Simulation summary

With BLYP, we obtain for the orthorhombic Au2NiLa(001) surface (space group Cmcm) (15.0 Å thick film) a density of states within about 0.2 eV of the Fermi energy of 0.488 states/eV per atom. Calculations on neutral selenium on the platinum site (site 2 of 5) in trigonal Pt5S2Se3Te5 (space group P3m1) (pure-element reservoirs, 60-atom supercell) with HSE06+D3(BJ) (remark: doubtful: it includes the strain energy of another functional's geometry) yield a defect formation energy of 1.81 eV. With r2SCAN+rVV10, we obtain for monoclinic SnHfS4 (space group C2/c) a hole effective mass mh* harmonically averaged over directions of 0.998 mₑ. With DFT-PBEsol, we obtain for rhombohedral Cd12SrC13N26 (space group R-3) a theoretical maximum gap around the Fermi energy of 2.397 eV and a theoretical energy gap between occupied and unoccupied states of 2.397 eV. With DFT-r2SCAN, we obtain for a neutral Al vacancy in Heusler NbCo2Al (space group Fm-3m) (32-atom cell) (remark: doubtful: the average over energy may be far from the value at the Fermi level itself, and can even change the other way) a spin polarization around the Fermi energy of 61.14 %. With DSH, we obtain for a neutral oxygen vacancy (site 4 of 4) in monoclinic MgO8Cl2 (space group P21/c) (periodic cell with 44 atoms) a theoretical maximum gap around the Fermi energy of 9.976 eV and a theoretical energy gap between occupied and unoccupied states of 9.976 eV. Calculations on nitrogen at the oxygen position in tetragonal MoTiBa2O6 (space group I4/mmm) (1 out of 18) with DFT-HSE06 (remark: doubtful: the cell isn't fully relaxed) yield a density of states within about 0.4 eV of the Fermi energy of 0.244 states/eV per atom. With r2SCAN+SOC, we obtain for a neutral Bi-on-Zr antisite (4-fold site) in Zr6SnBi2 (space group P31m) (27-atom cell, from the pure elements) (remark: doubtful: it includes the strain energy of another functional's geometry) a defect formation energy of 2.64 eV. With DFT-HSE06, we obtain for orthorhombic Ga2InAsSb2 (space group Imm2) an E_f of -0.29 eV per atom. Calculations on δ-Al3Pd2 (space group P-3m1) with r2SCAN+SOC yield a density of states within about 0.4 eV of the Fermi energy of 0.228 states/eV per atom. Calculations on a neutral bismuth interstitial in ikunolite (Bi4S3) (space group R-3m) (periodic cell with 28 atoms) with HSE12 yield a density of states within about 0.4 eV of the Fermi energy of 0.145 states/eV per atom. Calculations on the tetragonal Sc4CNO2(100) surface (space group I4/mmm) (4.5 Å thick film) with vdW-DF-C09 yield a work function of 1.79 eV. With DFT (LDA), we obtain for Mo substituting for Al in L12 TiAl3 (space group Pm-3m) (1 in 24) a density of states within about 0.4 eV of the Fermi energy of 0.515 states/eV per atom. Calculations on the orthorhombic TeSO4(010) surface (space group Ima2) (12.3 Å thick film) with DFT-PBEsol yield an electron affinity of 4.45 eV. Calculations on cubic AlAg2Y (space group Fm-3m) with r2SCAN+D3(BJ)+SOC (remark: doubtful: the k-mesh, or the interpolation on it, may be too coarse) yield a density of states within about 0.4 eV of the Fermi energy of 0.432 states/eV per atom. With DFT-r2SCAN, we obtain for the tetragonal ZnSc2(100) surface (space group I4/mmm) (6.5 Å thick film) a work function of 3.25 eV. With HSE06+D3(BJ), we obtain for a neutral Se-on-Te antisite (site 3 of 3) in Sb2SeTe2 (space group P-1) (30-atom cell, from the pure elements) (remark: doubtful: it includes the strain energy of another functional's geometry) a defect formation energy of -0.15 eV. With DFT-PBEsol, we obtain for orthorhombic ZrCaO3 (space group Cmcm) (remark: without LO-TO splitting) an ω_max(Γ) of 709 cm^-1. Calculations on the cubic ZnNi2Mn(110) surface (space group Fm-3m) (8.0 Å thick film) with DFT-PBEsol yield a work function of 4.78 eV. With DFT-PBEsol, we obtain for the (10-10) surface of Zr2Ni4GaSb (space group P-3m1) (7.1 Å film) a theoretical energy band gap of 0.00 eV. With DFT-r2SCAN, we obtain for the trigonal Cu2Ag7(10-10) surface (space group P-3m1) (9.8 Å thick film) a density of states within about 0.2 eV of the Fermi energy of 0.259 states/eV per atom. Calculations on orthorhombic PdGeSe (space group Pca21) with DFT-r2SCAN yield a V/N of 18.7 Å3/atom. Calculations on Sb substituting for P (site 1 of 4) in Ga7N2P4As (space group Cm) (1 in 12) with PBEsol+D3 yield a theoretical energy gap between occupied and unoccupied states of 0.000 eV. With DFT-PBEsol, we obtain for a (10-10) film of Nb2IrAl3 (about 9 Å thick (on the ordered crystal's own axes), with Co for the outermost Al) an average nearest-neighbor distance of 2.580 Å, a vertical height h between the lowest and highest atoms of 7.351 Å and a nearest-neighbor distance between a substituted site and the rest of the film of 2.411 Å.